Calculated properties

[SCAN+rVV10] Co₂GaLiSe₄ [I-42m] (remark: doubtful): hole mass (harmonic mean over directions) = 1.863 m_e
[PBEsol] NaLiBe2Bi2 [P-3m1]: hole mass (harmonic mean over directions) = 0.145 m_e, shear modulus (Hill average) = 14.25 GPa, Young's modulus (Hill average) = 37.52 GPa, elastic constant C11 = 102.2 GPa, elastic constant C12 = 22.44 GPa
[LDA] AsSCl [P63mc]: hole mass (harmonic mean over directions) = 0.890 m_e, shear modulus (Hill average) = 18.89 GPa, Young's modulus (Hill average) = 47.78 GPa, elastic constant C11 = 94.58 GPa, elastic constant C12 = 33.64 GPa
[r2SCAN+D3(BJ)] Ga₃InSeTe₃ [P3m1]: hole mass (harmonic mean over directions) = 0.234 m_e
[HSE06] BaMgN₁₂ [F222] (remark: doubtful): hole mass (harmonic mean over directions) = 2.006 m_e
[PBEsol] CdHgS₄Zn₂ [R3m]: hole mass (harmonic mean over directions) = 0.291 m_e, shear modulus (Hill average) = 22.64 GPa, Young's modulus (Hill average) = 61.07 GPa, elastic constant C11 = 98.81 GPa, elastic constant C12 = 48.55 GPa
[HISS] Ba₄Pd₃PtTe₄ [C2]: hole mass (harmonic mean over directions) = 0.310 m_e, energy of mixing from BaPdTe and BaPtTe in the I41md structure = 0.785 meV/atom
[HSE06+D3(BJ)] In₄S₂SeTe [Cm]: hole mass (harmonic mean over directions) = 0.276 m_e, shear modulus (Hill average) = 16.35 GPa, Young's modulus (Hill average) = 41.70 GPa, highest zone-centre vibration of the computed cell = 301.7 cm⁻¹, Poisson's ratio (Hill average) = 0.275
[optB88-vdW] F₆PbPt [R-3]: hole mass (harmonic mean over directions) = 1.955 m_e
[PBEsol] B₂H₆Ra [R3m]: hole mass (harmonic mean over directions) = 1.171 m_e, shear modulus (Hill average) = 7.74 GPa, Young's modulus (Hill average) = 20.85 GPa, elastic constant C11 = 48.91 GPa, elastic constant C12 = 32.78 GPa
[r2SCAN] Ca₂SeSnTe₂ [C2/m]: hole mass (harmonic mean over directions) = 0.328 m_e, energy of mixing from Ca2SnTe3 and Ca2SnSe3 in the P-3m1 structure = 33.99 meV/atom
[LDA] Bi₄Pd₄Zr₃ [I-42m] (remark: doubtful: the gap is so narrow that the bands may be inverted): hole mass (harmonic mean over directions) = 0.562 m_e
[LDA] AlAs₂B [P-4m2]: hole mass (harmonic mean over directions) = 0.223 m_e
[PBEsol] LaRb₂S₄Sc [P-3m1] (remark: doubtful): hole mass (harmonic mean over directions) = 2.019 m_e
[BEEF-vdW] I₆MgTh [P-31m]: hole mass (harmonic mean over directions) = 1.736 m_e, shear modulus (Hill average) = 4.09 GPa, Young's modulus (Hill average) = 10.35 GPa, elastic constant C11 = 10.83 GPa, elastic constant C12 = 3.10 GPa, elastic constant C13 = 2.37 GPa
[SCAN] RbZnP [P63/mmc]: hole mass (harmonic mean over directions) = 0.213 m_e
[r2SCAN] NaOSbSr₂ [P4/mmm]: hole mass (harmonic mean over directions) = 0.178 m_e
[r2SCAN] Zn5Se2S2Te [Imm2]: hole mass (harmonic mean over directions) = 0.365 m_e, shear modulus (Hill average) = 30.99 GPa, Young's modulus (Hill average) = 80.37 GPa, highest zone-centre vibration of the computed cell = 319.2 cm⁻¹, energy of mixing from Zn5Se4Te and Zn5S4Te in the Imm2 structure = 4.201 meV/atom, Poisson's ratio (Hill average) = 0.297
[PBEsol] BeCd₂STe₂ [P6₃mc] (remark: doubtful: the gap is so narrow that the bands may be inverted): hole mass (harmonic mean over directions) = 0.280 m_e
[r2SCAN+D4] IO₆RbSr₂ [R-3]: hole mass (harmonic mean over directions) = 2.762 m_e
[HSE06] AlGaNP [Cc] (remark: doubtful): hole mass (harmonic mean over directions) = 0.478 m_e
[GLLB-SC] Pb2SBr2 [R-3m]: hole mass (harmonic mean over directions) = 0.531 m_e
[BEEF-vdW] BrFILa [R3m] (remark: doubtful): hole mass (harmonic mean over directions) = 1.022 m_e
[r2SCAN+D3(BJ)-ATM] Cl₆LuRb₃ [R-3] (remark: doubtful): hole mass (harmonic mean over directions) = 1.636 m_e